{"compound": "WMo", "space_group": "C2/m", "system": "+1.5% uniaxial strain along [010]", "method": "PBEsol", "volume [Å³ per atom]": 16}
{"compound": "Sn4C9Si3", "space_group": "P3m1", "system": "+1.6% biaxial strain in the (0001) plane", "method": "rVV10", "volume [Å³ per atom]": 14}
{"compound": "Mg2Zn2S3Se", "space_group": "Amm2", "method": "PET-OMat-S+D3(BJ) (machine-learned potential)", "volume [Å³ per atom]": 22}
{"compound": "TaVSe5", "space_group": "Pm", "system": "at 2 GPa", "method": "PET-OMAD-S+D3(BJ) (machine-learned potential)", "remark": "doubtful: it relaxed to a cell whose proportions differ from the given one's by over 8%", "volume [Å³ per atom]": 22}
{"compound": "Zn5S4Se", "space_group": "R3m", "system": "-0.5% uniaxial strain along [1-100]", "method": "PET-OMat-S (machine-learned potential)", "volume [Å³ per atom]": 21}
{"compound": "CuGaF4", "space_group": "R-3m", "method": "PBEsol", "volume [Å³ per atom]": 11}
{"compound": "WMoCo6", "space_group": "P-6m2", "system": "-0.5% biaxial strain in the (0001) plane", "method": "PET-OMat-S (machine-learned potential)", "volume [Å³ per atom]": 11}
{"compound": "Hg4SeTe3", "space_group": "P-43m", "system": "-3.6% uniaxial strain along [111]", "method": "PBE+D3", "volume [Å³ per atom]": 33}
{"compound": "TaNbN2", "space_group": "P-3m1", "method": "SevenNet-0 (machine-learned potential)", "volume [Å³ per atom]": 11}
{"compound": "TiCoSi", "space_group": "P-62m", "method": "PBE", "volume [Å³ per atom]": 13}
{"compound": "Nb4Fe5Co3", "space_group": "P63/mmc", "method": "PBE", "volume [Å³ per atom]": 13}
{"compound": "CdZnSSe", "space_group": "Pmm2", "method": "LDA", "volume [Å³ per atom]": 23}